First-principles data

La2CuSi (R3m) | PET-OMAD-S (machine-learned potential) (remark: doubtful: it relaxed to a cell whose proportions differ from the given one's by over 8%) | formation energy: -0.50 eV per atom
trigonal Al5InN3P3 (#156), germanium-on-phosphorus substitution (next to 3 Al and 1 In), 1 out of 12 | hybrid DFT (HSE06) (remark: doubtful) | substitution energy: 2.05 eV
monoclinic Sn2CdPbTe4(010) surface (#12), 11.1 Å thin film | rev-vdW-DF2 | electron affinity: 4.20 eV
HfNiAs2, (100) surface slab, slab thickness of about 10 Å, indexed in the ordered cell, As atoms nearest the surface replaced with Sb | DFT (r2SCAN) | work function: 4.30 eV